1. reaction Ru(tmm)(CO)3* → Ru(tmm)(CO)2* + CO* on Ru(0001) precovered with 3.1 tmm per nm², 1.59 nm² cell, tmm: trimethylenemethane: rev-vdW-DF2 (remark: getting through the layer probably has a higher barrier) r(Ru···C) of the scissile bond in the transition structure 2.56 Å, ν‡ (magnitude of the imaginary frequency, fixed slab) 118 1/cm, net charge on the adsorbate at the saddle point (Bader partitioning) -0.94 e, zero-point vibrational energy correction to the forward reaction barrier -0.08 eV
2. H-passivated GaN(0001), except at the reaction site, reaction NH3(g) + CH3* → NH2* + CH4(g) (exchange with a surface group; the molecule's H atom bonds to the surface group's C atom, and the rest of the molecule stays on the surface) at a surface Sc atom next to Ga, fractional H surface coverage 0.75, Ga-H at a neighbouring site, slab supercell with 1.05 nm² surface area per side: transition-state theory on RPBE//r2SCAN+rVV10 (remark: not checked against measurements) log10 of the rate constant in s⁻¹ from the adsorbed state at 700 °C 10.8, log10 of the rate constant in s⁻¹ from the adsorbed state at 900 °C 11.1, log10 of the rate constant in s⁻¹ from the adsorbed state at 1100 °C 11.3
3. a shorted capacitor of polar (Pca21) Hf0.5Zr0.5O2 (001) between W(110) electrodes, 8 cation planes thick, ordered alloy, bcc W strained to fit the film, abrupt single-domain model, polarization counted from cubic fluorite, with Nb in place of all the outermost cations and 1/2 O added for each outermost cation at its top interface, at the top electrode: RPBE on r2SCAN+rVV10 geometries (remark: the same calculation in r2SCAN+rVV10 missed its lab check; includes any change in the interface's bonding) Φ_n(P away from electrode) − Φ_n(P toward electrode) 0.19 eV
4. SiC (F-43m), antiphase boundary on (110), after sliding sideways from the ideal structure, under 3% compressive strain along the plane's normal, counting the work against that constant stress, repeated every 28 Å: HSE06 on r2SCAN geometries (remark: not checked against measurements) calculated band gap of the unfaulted crystal 1.952 eV
5. gas-phase reaction Cu(dmap)2 + NH3 → Cu(NH2)(dmap) + Hdmap, dmap: 1-dimethylamino-2-propoxo: r2SCAN-D4//PBE0-D3(BJ) (remark: not checked against measurements; the saddle lies below the separated products; the barrier from the reactants' complex may be much higher) single-step enthalpy of the transition state relative to separated reactants at 298 K 36.1 kJ mol⁻¹
6. wurtzite AlN doped with 8.33% Lu on the cation sites, (0001)-oriented film at -1% biaxial strain, single Al44Lu4N48 special quasirandom structure: r2SCAN+rVV10 V/N_cation 21.33 Å^3, ratio of the c to the a lattice parameter 1.614, mean internal coordinate u 0.3809, average biaxial film stress σ_f (compressive negative) -4.5 GPa
7. amorphous SiO2 with 4.1 OH/nm², reaction [C7H17NO2Si]H* + Ru(EtCp)2 → [C7H17NO2Si]Ru(EtCp)* + EtCpH (Ru(EtCp)2 = bis(ethylcyclopentadienyl)ruthenium) at a full inhibitor layer of (3-aminopropyl)triethoxysilane (bound by APTES + H* → SiC7H18NO2* + C2H6O; 1.4 per nm²), slab cell with a surface area of 1.45 nm²: HSE06-D3(BJ)//r2SCAN+rVV10 (remark: not checked against measurements; one patch of a glass that a learned potential made; the slab has a lower form) final-state energy with products adsorbed, relative to reactants at infinite separation 1.57 eV
8. gaseous MoCpCl2, name: dichloro(cyclopentadienyl)molybdenum: ωB97M-V//ωB97X-D3(BJ) Mo 4d character of the excess-electron orbital in the relaxed anion 76 %, C 2p character of the excess-electron orbital in the relaxed anion 12 %, Mo 5s character of the excess-electron orbital in the relaxed anion 8 %, r_rms of the extra electron's orbital in the relaxed anion 1.6 Å
9. H-covered Si(001)-(2×1) with unrebonded SB step edges, apart from the reacting sites, reaction SnH4(g) → SnH3* + H* (dissociative adsorption) at two neighbouring atoms of a step's edge (bare Si and bare Si), lateral cell area of 4.73 nm²: r2SCAN+rVV10 (remark: its electronic state is in doubt) transition-state interatomic distance of the Sn–Si bond made in the reaction 3.81 Å, transition-state interatomic distance of the H–Si bond made in the reaction 2.14 Å, transition-state interatomic distance of the Sn–H bond broken in the reaction 1.78 Å, lower bound on the magnitude of the imaginary frequency at the transition state 54 1/cm
10. α-Al2O3 (No. 167), substitutional Ge on the Al site (Ge_Al), charge -2, spin 1/2, about C3 symmetry, nucleus: Al with 6 O at 1.78 to 2.00 Å, 4.04 Å from the atom with the most spin, mean of 3 alike: DD-PBE0 on HSE06 geometries (remark: this charge is never the stable one) aluminum-27 nuclear quadrupole coupling eQV_zz/h -6.53 MHz, net unpaired spin inside the atomic Voronoi polyhedron 0.001 electrons
11. amorphous InGaZnO4 of low density (4.75 g/cm³), O atom (bonded to 2 Ga and 1 Zn at 1.81 to 1.88 Å), defect-free, quenched sample 2: HSE06 on r2SCAN geometries (remark: such values missed their lab check; a learned potential made the glass) electric quadrupole coupling constant C_Q of the O-17 nucleus 6.44 MHz
12. GaAs:Si (F-43m, N_Si = 6.9×10²⁰ cm⁻³, 3.12% of Ga sites), periodically doped with neutral impurities, r2SCAN cell parameters from before doping, excluding SOC: TASK on r2SCAN geometries (remark: the same calculation in HSE06 missed its lab check) calculated dopant-induced band-gap change ΔE_g between host-derived band edges -0.066 eV
13. clean W(110), reaction Mo(PhEt)2 → C16H19Mo* + H* (by C-H scission; Mo(PhEt)2 = bis(ethylbenzene)molybdenum) at a full inhibitor layer of aniline (bound by aniline → C6H6N* + ½ H2; 2.0 per nm²), less one molecule per cell,, 1.48 nm² supercell, gas pressure 10 Pa: transition-state theory on rev-vdW-DF2//r2SCAN+rVV10 (remark: not checked against measurements; a structure isn't fully relaxed; assumes that the H is carried off; with estimated vibrations) log₁₀ of the net reaction rate per surface site (s⁻¹) at 150 °C, side reactions ignored 4.2, log₁₀ of the net reaction rate per surface site (s⁻¹) at 250 °C, side reactions ignored 4.1, log₁₀ of the net reaction rate per surface site (s⁻¹) at 350 °C, side reactions ignored 4.1
14. clean Al(111), reaction SiMe3* → SiMe2* + Me* (further dissociation; following SiMe3(NMe2) → SiMe3* + NMe2*; the grafted Si is bonded to one Al of the surface), lateral cell area of 1.10 nm²: r2SCAN+rVV10 (remark: not checked against measurements) E_act, measured from the start of the reaction coordinate 1.30 eV, reverse barrier 1.01 eV
15. NiAl (Pm-3m), step along [001] on the (110) surface, unreconstructed, one layer high, from the vicinal (320) surface with terraces 10.1 Å wide, lowest-energy edge termination in PBEsol at midway chemical potentials, whose least coordinated atom is Al with 8 neighbours, with 0.5 more Al atoms per period than the crystal and its terraces would have: r2SCAN+rVV10 on rescaled PBEsol geometries (remark: such dipoles came out smaller than the few measured ones) step-edge dipole p_step per unit cell along the step (positive if the work function drops) 0.270 D
16. gas-phase dissociation CrO2HEt → CrO2H + C2H5: ωB97M-V//ωB97X-D3(BJ) (remark: not checked against measurements; unsure, as CCSD(T) disagrees; the double hybrid and the other functionals disagree) bond dissociation energy D_0 2.20 eV
17. gaseous SnH3Cl, name: chlorotrihydridotin: ωB97X-D3(BJ) Hirshfeld charge on Sn 0.45 e, Hirshfeld atomic charge of each H -0.07 e, Hirshfeld charge on Cl -0.23 e
18. gaseous HfF4(PH3)⁻, doublet, anion of: tetrafluoro(phosphine)hafnium: ωB97X-D3(BJ) highest fluorine atomic spin population (Hirshfeld) 0.03, Hirshfeld spin population summed over the atoms of the phosphine ligand 0.53
19. monoclinic HfO2 (P21/c), In on Hf's site next to a vacancy of O, on the O site with 3 Hf neighbours at a mean 2.08 Å, net spin 0 μB at charge +1 and 1 μB at charge 0: r²SCAN (remark: one charge is never the lowest (negative U); the host also self-traps holes; such values missed their lab check) luminescence band width at 0 K for capture of a hole by the defect with charge 0 0.50 eV
20. Y-substituted polar orthorhombic Hf0.5Zr0.5O2 with Y on 6.25% of cation sites and 1.56% of the O sites vacant to compensate it, uniform switching through the tetragonal structure, (111) film, ε_biax = +1%, one quasirandom Hf15Zr15Y2O63 cell: r²SCAN (remark: not checked against measurements) switching barrier E_b 43.4 meV per formula unit, energy difference between the reversed and initial states at fixed dopant positions 13.6 meV per formula unit, half of the polarisation reversal 2P_s along the c-axis 44.7 μC/cm2
21. initially bare Cu(111), after adsorbing 18.2 H per nm², 0.66 nm² cell: r2SCAN+rVV10 average Bader partial charge on added H in an fcc hollow with 3-fold Cu coordination -0.27 e, average H-Cu bond length for added H at an fcc hollow site bonded to 3 Cu 1.684 Å
22. clean RuO2(110) surface with an adsorbed Rh_3 cluster, minimum-energy configuration found, non-reacted with the surface: r2SCAN+rVV10 (remark: this method missed its lab check; the slab's magnetism may be an artefact; its magnetic state differs between methods) cluster binding energy per atom vs. separated adatoms on the surface (positive = bound) 0.85 eV, energy cost of splitting off one atom as an isolated adatom 1.61 eV, energy per atom relative to the bulk metal 1.69 eV, mean adsorption energy per atom relative to free atoms (positive = exothermic) 4.09 eV
23. amorphous In-Ga-O with In:Ga = 1:2, In atom (neighbours O at 2.04, 2.07, 2.07 and 2.13 Å; nearest metal Ga at 3.23 Å; 4.82 Å from the defect) at an O vacancy holding two H (charge +1; as two H on metals; the missing O was bonded to 1 In and 2 Ga; nearest metals Ga at 1.8 Å, In at 2.4 Å, In at 3.1 Å, Ga at 3.3 Å and Ga at 3.4 Å): r²SCAN (remark: a learned potential made the glass; this method's Ga and In couplings were 30 to 70% too small in two measured radicals; the isotropic part lacks core polarization; this form is never the stable one in HSE06) Fermi contact term for ¹¹⁵In 33.5 MHz, smallest-magnitude principal value of the ¹¹⁵In hyperfine tensor 31.8 MHz, ¹¹⁵In HFCC (intermediate-magnitude principal component) 32.1 MHz, strongest principal hyperfine coupling to the indium-115 nucleus 36.6 MHz
24. wurtzite ZnO, Be_i migration, path: the lowest for long-range travel within one plane, charge +2: PBEsol (remark: not checked against measurements) activation barrier for hopping 0.65 eV, activation volume for migration (positive when the barrier increases with pressure) -2.8 Å^3, rate of change of the diffusion barrier with equibiaxial tensile strain in the (001) plane -13 meV/%, minimum strain derivative of the migration barrier over orientations, uniaxial stress along [100] (tensile strain positive) -27 meV/%, upper limit over orientations of the slope of hopping barrier versus tensile strain, uniaxial loading along [100] 8 meV/%